DFT results

Within optB88-vdW//rev-vdW-DF2, the reaction MoO2(CH3C(O)CC(CH3)O)(acac)* → MoO2(acac)* + CH3C(O)CC(CH3)O* on Mo(110) (acac: acetylacetonate) (remark: this method puts whole depositions too far uphill; close to its periodic image, so may depend on the cell's size) is found to have a reaction energy (each species adsorbed separately) of -0.82 eV.
Benzotriazole adsorbed on amorphous SiO2 with 4.1 OH per 100 Å² of surface (surface cell area 1.45 nm²) was studied in transition-state theory on optB88-vdW//r2SCAN+rVV10 (remark: not checked against measurements; one patch of a glass that a learned potential made; the slab has a lower form), where its Arrhenius activation energy of molecular desorption (250 °C) equals 1.56 eV, its log10 of the rate constant of molecular desorption in s⁻¹ (150 °C) equals 0.2, its log10 of the rate constant of molecular desorption in s⁻¹ (250 °C) equals 3.7, its log10 of the rate constant of molecular desorption in s⁻¹ (350 °C) equals 6.1 and its log10 of the rate constant of molecular desorption in s⁻¹ (450 °C) equals 7.8.
Within rev-vdW-DF2//r2SCAN+rVV10, the reaction [C4H8O]* + Ru(chd)(CO)3 → [C4H8O]Ru(chd)(CO)2* + CO (Ru(chd)(CO)3 = tricarbonyl(1,3-cyclohexadiene)ruthenium) at a full inhibitor layer of butanal (bound by butanal → C4H8O*; 0.9 per nm²) on amorphous Si3N4, surface groups: 4.3 NH2/nm² + 4.3 NH/nm² (surface cell area 1.16 nm²) (remark: not checked against measurements; a structure isn't fully relaxed; from a constrained structure, not a true saddle; its edge-sharing tetrahedra may be unusually reactive; one patch of a glass that a learned potential made; the slab has a lower form) is found to have a transition-state energy (relative to the separated reactants) of 3.28 eV and an activation barrier (from the adsorbed state) of 3.98 eV.
Within r2SCAN with semicore states, an In atom (bonded to 5 O at 2.08 to 2.29 Å) in amorphous phase of In-Ga-Zn-O with 2:1:1 cation stoichiometry (pristine structure from quench run 3) (remark: such values missed their lab check, which had only other elements; a learned potential made the glass) is found to have a quadrupole coupling C_Q of ¹¹⁵In of -242 MHz.
Within r2SCAN+rVV10//rev-vdW-DF2, Ru(CH2CHCHCH2)(PhEt) adsorbed on Ru(10-11) (PhEt: ethylbenzene) (remark: the same calculation in rev-vdW-DF2 missed its lab check) is found to have an adsorption energy (negative if bound) of -5.69 eV and a formation energy (against Ru(s), CH4(g) and H2(g)) of 8.92 eV.
Au_In in ZnInGaO4 (R3m) (ordered structure, +2 charge state, defect concentration 1×10²⁰ cm⁻³, 300 K, RTA, electron-phonon scattering neglected) was studied in PBEsol (partly with r2SCAN force constants) + T-matrix and Boltzmann transport (remark: the same calculation in r2SCAN missed its lab check on dopants that give free carriers; the defect's scattering is probably a little low; the change in the bonds probably reaches beyond the atoms calculated; the real, disordered material conducts heat much less well), where its phonon frequency (below which 50% of the heat is carried) equals 1.4 THz and its phonon mean free path (below which 50% of the heat is carried) equals 230 nm.
Within r2SCAN+rVV10, AlMe3 adsorbed on hydroxylated monoclinic HfO2(001), with 7.6 bridging OH per nm² (adsorbed without dissociation, 0.95/nm²) is found to have a shortest bond from adsorbate C to surface Hf of 2.78 Å, a shortest bond from adsorbate Al to surface O of 1.84 Å and a largest change in Al-C bond length on adsorption of 0.081 Å.
Co segregated to the coincidence interface between Ru(0001) and Ta-terminated TaN(0001) in the WC structure (solute occupying the most open Ru site, one per 1.01 nm², surface cells matched 16:13, rotated by 13.9°, TaN strained 2.2% and 2.2%) was studied in DFT (r2SCAN) (remark: not checked against measurements; an idealized interface, with no sites tried inside the TaN), where its segregation energy from a substitutional site in bulk Ru (negative if bound) equals -0.24 eV.
Within detailed balance with unit sticking on r2SCAN+rVV10//rev-vdW-DF2, the SiCl3I–TiSi2(131) adsorption system (Strukturbericht C54 substrate, Si/Ti termination, Miller indices in the a < b < c setting) (remark: the same calculation in rev-vdW-DF2 missed its lab check on binding energies; an adsorbate has partly split; some starts fell apart, so it may be short-lived) is found to have a log10 of the desorption rate constant in s⁻¹ (200 °C) of -5.6, a log10 of the desorption rate constant in s⁻¹ (300 °C) of -1.8 and a log10 of the desorption rate constant in s⁻¹ (400 °C) of 0.7.
C2H6(ads) → 2 CH3(ads) on CoAl(110) with Al/Co termination was studied in rev-vdW-DF2 (remark: not checked against measurements), where its reaction energy (each species adsorbed separately) equals -0.18 eV.
fcc Cu Σ3(111)[1-10] symmetrical tilt grain boundary with Sc solute (substituting for Cu on the boundary plane, one solute atom per 0.66 nm²) was studied in DFT (r2SCAN) (remark: this method missed its lab check), where its segregation energy from a substitutional site in bulk Cu (negative if bound) equals 0.06 eV.
Within ωB97M-V//PBE0-D3(BJ), the gas-phase reaction AlH3 + H2O → AlH2(OH) + H2 (remark: not checked against measurements; the reactants first form a complex; the barrier from the reactants' complex may be much higher) is found to have an activation enthalpy at 298 K (one step, from separated reactants) of -22.5 kJ/mol, a Gibbs energy of activation at 298 K and 1 bar (one step, from separated reactants) of 16 kJ/mol, a Gibbs energy of activation at 500 K and 1 bar (one step, from separated reactants) of 43 kJ/mol and a Gibbs energy of activation at 700 K and 1 bar (one step, from separated reactants) of 69 kJ/mol.
The band of the rock of CH3 bonded to Si (mixed with the bend of OH bonded to two Al; the highest in wavenumber of 3 such; 3 modes per cell) at the reacting site after the step O-H* + SiMe3Cl → O-SiMe3* + HCl on hydroxylated α-Al2O3(0001) surface with 15.3 bridging OH groups per nm² (1.4 nm² surface cell) was studied in rev-vdW-DF2 (remark: not checked against measurements; the product may have lower forms), where its infrared intensity (per cell, field normal to the surface) equals 42 km/mol.
Within HSE06 on r2SCAN+rVV10 geometries, Cd-substituted polar orthorhombic HfO2 with Cd on 9.38% of cation sites and 4.69% of the O sites vacant to compensate it (fully relaxed Hf29Cd3O61 supercell, one special quasi-random structure) (remark: not checked against measurements) is found to have a calculated band gap (counting any defect levels) of 4.45 eV.
Within hybrid DFT (HSE06), the Te_Si–Va_Si center in Si-I (charge +1, spin 1/2, about Cs symmetry, nucleus: Si with 3 Si at 2.35 to 2.48 Å, 3.7 Å from the atom with the most spin, mean of 2 alike) is found to have a net spin on the atom (in its Voronoi cell) of 0.027 electrons, a net s spin on the atom (in its PAW sphere) of 0.003 electrons, a net p spin on the atom (in its PAW sphere) of 0.004 electrons and a net d spin on the atom (in its PAW sphere) of 0.002 electrons.
Within transition-state theory on optB88-vdW//r2SCAN+rVV10, (diisopropylamino)silane adsorbed on clean W(110) surface (surface cell area 1.13 nm², p = 10 Pa) (remark: not checked against measurements) is found to have a log10 of the equilibrium fractional coverage by the intact molecule, ignoring reactions (250 °C) of 0.0.
HCN adsorbed on the Al/Sc-terminated Al3Sc(111) surface was studied in detailed balance with unit sticking on RPBE//rev-vdW-DF2 (remark: the same calculation in rev-vdW-DF2 missed its lab check on binding energies), where its log10 of the desorption rate constant in s⁻¹ (200 °C) equals 7.7, its log10 of the desorption rate constant in s⁻¹ (300 °C) equals 9.3 and its log10 of the desorption rate constant in s⁻¹ (400 °C) equals 10.4.
Within r2SCAN on HSE06 geometries, C_Al in 2H-AlN (charge +2, spin 1/2, about Cs symmetry, nucleus: C with 3 N at 1.41 Å, part of the defect, 2.76 Å from the atom with the most spin) (remark: in a test radical the isotropic part was over 25% off the all-electron value) is found to have an isotropic ¹³C hyperfine coupling a of 2.11 MHz and an axial ¹³C hyperfine coupling b (A∥ = a + 2b) of 0.29 MHz.
the gas-phase dissociative electron attachment e⁻ + TaCl(OEt) → TaCl⁻ + OEt was studied in B2GP-PLYP-D3(BJ)//ωB97X-D3(BJ) (remark: not checked against measurements; a ground state's spin is unsure; a structure keeps a stray imaginary mode), where its thermochemical threshold energy at 0 K equals 4.44 eV.
a rearranged form of hydroxylated hexagonal La2O3(0001), with OH, after replacing 10.0 OH per nm² by Cl (1.20 nm² cell) was studied in r2SCAN+rVV10 (remark: a rebuilt layer, which a real surface needn't reach), where its shift of the vacuum level from the unmodified surface (against the potential deep in the slab) equals 2.05 eV.
Within r2SCAN+rVV10, wurtzite GaN with Zn on 16.7% of the cation sites and Si on 16.7% of the cation sites ((0001) film at 0% biaxial strain, one quasi-random Ga32Zn8Si8N48 cell) is found to have an effective coordination number of Ga of 3.9, a mean bond length of Ga of 1.935 Å, an effective coordination number of Zn of 3.9, a mean bond length of Zn of 2.007 Å, an effective coordination number of Si of 3.9 and a mean bond length of Si of 1.772 Å.
The H_i–H_i center in hexagonal BN (at the measured lattice, charge +1, spin 1/2, about Cs symmetry, nucleus: H with 1 N at 1.03 Å, part of the defect, 3.1 Å from the atom with the most spin) was studied in r2SCAN on HSE06 geometries (remark: this charge is never the stable one), where its isotropic ¹H hyperfine coupling a equals 22.6 MHz, its axial ¹H hyperfine coupling b (A∥ = a + 2b) equals 1.81 MHz and its net spin on the atom (in its Voronoi cell) equals 0.012 electrons.
a 5-atom Cu cluster on bare TaC(100) (lowest form found, unreacted with the surface) was studied in RPBE (remark: the same calculation in r2SCAN+rVV10 missed its lab check), where its binding energy per atom against isolated adatoms (positive if bound) equals 0.69 eV, its energy to detach one atom as an isolated adatom equals 1.01 eV, its energy per atom relative to the bulk metal equals 0.59 eV, its binding energy per atom against free atoms (positive if bound) equals 2.45 eV and its energy to split into adsorbed clusters of 3 and 2 atoms equals 0.98 eV.
A vacancy of O next to a vacancy of Zr in monoclinic ZrO2 (P21/c) (charge -1, spin 1/2, on the O site with 3 Zr at a mean 2.09 Å, about C1 symmetry, nucleus: Zr with 7 O at 2.05 to 2.27 Å, 4.63 Å from the atom with the most spin) was studied in DD-PBE0 on HSE06 geometries (remark: this charge is never the stable one; the isotropic part is numerically unsure by about 3 MHz; the isotropic part lacks core polarization), where its isotropic ⁹¹Zr hyperfine coupling a equals -2.25 MHz.